DFT results

Q: What does DD-RSH-CAM give for the Ag interstitial ($\mathrm{Ag_{i}}$) in alpha-Ga$_{2}$O$_{3}$ (remark: the guest may have taken a host atom's site)?
A: The distance from the Ag atom to its nearest neighbour, O (charge +5) is 1.91 Å.

Q: What does HSE06 give for Ag substituting for Ti ($\mathrm{Ag_{Ti}}$) in cubic SrTiO$_{3}$ (Pm-3m)?
A: The distance from the Ag atom to its nearest neighbour, O (charge -3) is 2.18 Å and the displacement of the Ag atom from the lattice site (charge -3) is 0.10 Å.

Task: estimate the r2SCAN result for the Ag interstitial ($\mathrm{Ag_{i}}$) in C-type La$_{2}$O$_{3}$.
Answer: distance from the Ag atom to its nearest neighbour, O (charge +2) 2.28 Å and distance from the Ag atom to its nearest neighbour, O (charge +1) 2.16 Å

Q: What does r2SCAN give for the Ag interstitial ($\mathrm{Ag_{i}}$) in rutile GeO$_{2}$?
A: The distance from the Ag atom to its nearest neighbour, O (charge +3) is 1.88 Å, the distance from the Ag atom to its nearest neighbour, O (charge +2) is 1.96 Å and the distance from the Ag atom to its nearest neighbour, O (charge +1) is 2.10 Å.

Q: What does HSE06 give for the Ag interstitial ($\mathrm{Ag_{i}}$) in YAG (Y$_{3}$Al$_{5}$O$_{12}$) (Ia-3d) (remark: this charge state isn't settled)?
A: The distance from the Ag atom to its nearest neighbour, O (charge +4) is 1.90 Å, the distance from the Ag atom to its nearest neighbour, O (charge +3) is 1.86 Å, the distance from the Ag atom to its nearest neighbour, O (charge +2) is 1.93 Å and the distance from the Ag atom to its nearest neighbour, O (charge +1) is 2.01 Å.

Task: estimate the DD-RSH-CAM result for Ag substituting for Mg ($\mathrm{Ag_{Mg}}$) in MgAl$_{2}$O$_{4}$ spinel (Fd-3m).
Answer: distance from the Ag atom to its nearest neighbour, O (charge +2) 2.02 Å, displacement of the Ag atom from the lattice site (charge +2) 0.00 Å, distance from the Ag atom to its nearest neighbour, O (charge +1) 2.01 Å, displacement of the Ag atom from the lattice site (charge +1) 0.09 Å, distance from the Ag atom to its nearest neighbour, O (charge 0) 1.98 Å and displacement of the Ag atom from the lattice site (charge 0) 0.06 Å

Task: estimate the r2SCAN result for Ag on Li's site in ferroelectric LiTaO3 (R3c).
Answer: distance from the Ag atom to its nearest neighbour, O (charge +4) 2.01 Å, displacement of the Ag atom from the lattice site (charge +4) 0.25 Å, distance from the Ag atom to its nearest neighbour, O (charge +3) 2.04 Å, displacement of the Ag atom from the lattice site (charge +3) 0.18 Å, distance from the Ag atom to its nearest neighbour, O (charge +2) 2.13 Å and displacement of the Ag atom from the lattice site (charge +2) 0.09 Å